[r²SCAN shifted to the HSE06 gap] tetragonal SrAg2F8 in I-4, no. 82: zero-frequency electronic refractive index = 1.75, clamped-ion dielectric permittivity ε(∞) = 3.06, refractive index n (λ = 589 nm) = 1.80, static electronic birefringence = 0.254, birefringence at a wavelength of 589 nm = 0.290, Abbe number Vd = 18